Simulation summary

rev-vdW-DF2 run on H2O/Mo(321) adsorption system finished: shortest O–Mo bond length between adsorbate and surface = 2.29 Å, maximum O–H bond distance in the adsorbate = 0.99 Å